Calculated properties

When interstitial carbon neighboring a substitutional boron atom in c-silicon (total magnetization (μB): 0 for q = +1, 1 for q = 0) is calculated with DD-r2SCAN (remark: such values missed their lab check), the relaxation energy (charge +1, from the geometry of charge 0) is 0.08 eV and the relaxation energy (charge 0, from the geometry of charge +1) is 0.98 eV.
When the reaction Hf(Me2amd)3* + F* → HfF(Me2amd)3(g) (Me2amd = N,N'-dimethylacetamidinate) at the added Hf atom (originally bonded to 6 F) on HfF4(100) with one added HfF4 unit (1.52 nm² cell) is calculated with r2SCAN+rVV10 (remark: not checked against measurements; a state may be metastable), the desorption energy of the etch product is 3.61 eV.
When the recoil ejection of MoF from the surface of (100)-oriented molybdenum with 1.3 × 10¹⁴ fluorine atoms/cm² added to its bare surface (MoF with its shared ligands kicked outward normal to the surface, its Mo bonded to 9 surface Mo atoms and its F atoms making 1 bonds to surface Mo, Mo 1.69 Å under the uppermost atom, 0.79 nm², 0 K, one run at 7.926 eV recoil) is calculated with r2SCAN molecular dynamics, the magnetic moment within the MoF's atomic spheres (at 167.04 fs) is 3.90 μB and the magnetic moment within the MoF's atomic spheres (at 219.34 fs) is 3.92 μB.
We ran DFT-PBEsol on Ta migration by the interstitial mechanism in α-Al2O3 (R-3c) (path: the lowest for long-range travel along one line, charge +2) (remark: a rival form or path lies close; the supercell may bias an open shell's anisotropy; not checked against measurements) and found that its slope of the migration barrier with tensile biaxial strain in the (001) plane is -49 meV/%, its slope of the migration barrier with tensile strain under uniaxial stress along [100] (minimum over orientations) is -50 meV/% and its slope of the migration barrier with tensile strain under uniaxial stress along [100] (maximum over orientations) is 18 meV/%.
When the recoil ejection of Cl from the surface of (001) face of monoclinic HfO2, reconstructed while bare and then modified by replacing O with 2 Cl at 2.8 per nm² (Cl atom 2.26 Å below the topmost atom, with 3 Cl-Hf bonds to the surface, 7.568 eV recoil along the outward surface normal, 1.06 nm² cell, 0 K, single trajectory) is calculated with r2SCAN molecular dynamics, the rise of the Cl (at 8.37 fs) is 0.53 Å, the rise of the Cl (at 17.2 fs) is 1.07 Å, the rise of the Cl (at 25.15 fs) is 1.52 Å, the rise of the Cl (at 35.73 fs) is 2.05 Å, the rise of the Cl (at 47.66 fs) is 2.58 Å and the rise of the Cl (at 58.66 fs) is 3.02 Å.
We ran ωB97X-D3(BJ) on the transition state of the gas-phase protolysis GeCl4 + HBr → GeBrCl3 + HCl (singlet path) and found that its H-Cl distance (forming bond) is 1.45 Å and its H-Cl Mayer bond order (forming bond) is 0.59.
When the band of the Si-O stretch of OH bonded to In and Si (one mode per cell) at the reacting site after the step O-H* + InMe3 → O-InMe2* + CH4 on Q³ α-cristobalite SiO2(101) surface (4.9 SiOH nm⁻²) (1.6 nm² supercell) is calculated with r2SCAN+rVV10 (remark: not checked against measurements; the product may have lower forms), the infrared intensity (per cell, field normal to the surface) is 59 km/mol.
When the reaction Ru(hfac)2(CO)2* → Ru(CF3C(O)CC(CF3)O)(hfac)(CO)2* + H* on Ru(0001) precovered with 5.0 H per nm² (1.59 nm² cell, hfac: hexafluoroacetylacetonate) is calculated with harmonic transition-state theory on optB88-vdW//rev-vdW-DF2 (remark: the same calculation in rev-vdW-DF2 missed its lab check on clean surfaces' barriers; the search may have missed a lower arrangement of the layer; any barrier to entering the layer is left out; may be too fast, as any rise to the separated fragments isn't counted), the log10 of the reaction probability per collision from the gas (300 °C, if the layer doesn't block it) is 0.0.
We ran DFT-r2SCAN on an In atom (bonded to 5 O; 2.80 Å from the defect) at interstitial H (charge -1; as a hydroxyl; nearest metals In at 2.6 Å, In at 2.8 Å, In at 2.8 Å, In at 2.8 Å and In at 2.8 Å) in amorphous In-Zn oxide (In:Zn = 5:1) (remark: not checked against measurements; a learned potential made the glass; it may ionize in a larger cell; metals trap two of the electrons, and in HSE06 such forms are almost never as stable as charge +1; includes a lasting rearrangement of the glass; without the cell's charged background, about 0.2 eV higher per unit of positive charge; with the core hole its sign may differ) and found that its initial-state In 1s binding-energy shift (relative to its element's mean in the defect-free film) is -0.04 eV and its initial-state In 1s binding-energy shift (relative to the same atom without the defect) is 0.08 eV.
We ran DLPNO-CCSD(T)/CBS//B3LYP-D4 plus ωB97M-V/SMD solvation on the aqueous oxidation of the Si-Si bond of SiH2(SiH3)-SiH3 (a cluster model of silicon) by H2O2 (2 further explicit waters, etchant at 1 mol/L, multistep oxidation) (remark: this method missed its lab check) and found that its Gibbs energy barrier at 25 °C (largest rise from the reactants or any minimum reached first) is 129.1 kJ/mol and its log10 of the Eyring rate per bond in s⁻¹ (25 °C, 1 mol/L of etchant) is -9.8.
When an In atom (bonded to 5 O and 1 H; to 5 O without the defect; 1.93 Å from the defect) at an O vacancy holding two H (charge 0; as two H on metals; the missing O was bonded to 3 In; nearest metals In at 1.9 Å, In at 2.3 Å, In at 2.4 Å, Zn at 3.2 Å and Zn at 3.3 Å) in amorphous InZnO_x (In/Zn = 1/1) is calculated with HSE06 on r2SCAN geometries (remark: such values missed their lab check, which had only other elements; a learned potential made the glass; includes a lasting rearrangement of the glass), the quadrupole coupling C_Q of ¹¹⁵In is 230 MHz.
When intact adsorbed RuCp2 on clean GaN(10-10) surface (adsorbate coverage of 1.01 per nm²) is calculated with r2SCAN on r2SCAN+rVV10 geometries (remark: partly dissociated, with a bond stretched by over 18%), the shift of the vacuum level by the adsorbate (relative to the adsorbate-free surface) is -1.00 eV.
We ran DFT-r2SCAN on an O atom (bonded to 1 In and 2 Ga; 3.09 Å from the defect) (the lower in shift of 2 such) at an O vacancy with one H 2.7 Å away (charge -1; as H on metal; the missing O was bonded to 1 Ga and 2 Zn; the metals nearest to the vacant site are Ga at 1.4 Å, Zn at 1.8 Å, Ga at 2.9 Å, Zn at 3.4 Å and Ga at 3.7 Å) in a-InGaZnO4 at a low density of 5.53 g/cm³ (remark: not checked against measurements; a learned potential made the glass; metals trap two of the electrons, and in HSE06 such forms are almost never as stable as charge +1; without the cell's charged background, about 0.2 eV higher per unit of positive charge; with the core hole its sign may differ) and found that its initial-state O 1s binding-energy shift (relative to its element's mean in the defect-free film) is -0.54 eV and its initial-state O 1s binding-energy shift (relative to the same atom without the defect) is -0.40 eV.
When vanadium diffusion via vacancies in tantalum mononitride (P-62m) (Ta-substitutional, in a pair with V_Ta, rich limits at Δμi = 0 or zero vacancy formation energy, whichever is reached first, without other compounds) is calculated with DFT-r2SCAN (remark: this method missed its lab check; may not be converged with the cell's size; diffusion in real samples may be far faster), the activation energy of diffusion with equilibrium vacancies (Ta-rich) is 6.72 eV and the activation energy of diffusion with equilibrium vacancies (N-rich) is 4.02 eV.
We ran DFT-HSE06 on interstitial H near the interface of Al2O3 on cation-terminated In0.5Ga0.5As(001) (4.3 Å into the In0.5Ga0.5As from interface 1, the upper cation-terminated (001) face of In0.5Ga0.5As against Al2O3, bonded to 1 As at charge +1, bonded to 1 Ga at charge -1) (remark: one site in one model; one charge is only metastable; its depth differs with its charge; this method missed its lab check; includes rebonding) and found that its vertical level above valence band of In0.5Ga0.5As (charge 0 to +1) is 0.60 eV, its relaxation energy after the vertical transition (charge 0 to +1) is 0.49 eV and its mass-weighted displacement ΔQ between the charge states (+1/0) is 9.8 amu^½ Å.
When an O atom (bonded to 3 Ga; 3.89 Å from the defect) at an O vacancy holding one H (charge -1; as H on metal; the missing O was bonded to 3 Ga; nearest metals Ga at 1.5 Å, Ga at 1.7 Å, Ga at 2.0 Å, Ga at 3.1 Å and Ga at 3.3 Å) in amorphous form of Ga2O3 is calculated with LAK on r2SCAN geometries (remark: such values missed their lab check; a learned potential made the glass; metals trap two of the electrons), the quadrupole coupling C_Q of ¹⁷O is 5.95 MHz.